Within r2SCAN, an oxygen vacancy close to the interface between SiO2 and the polar faces of 4H-SiC (model 3) (3.8 Å into the amorphous SiO2 from interface 1, the Si face (0001) of 4H-SiC against SiO2, site bonded to 2 Si) (remark: one site in one model; a metastable level in HSE06; includes a wider rearrangement of the stack; the carrier is trapped on other atoms nearby; its rebonding leaves an atom further out short of a bond; the same calculation in HSE06 missed its lab check) is found to have an Et − Ev (+1/0), 4H-SiC of 0.24 eV.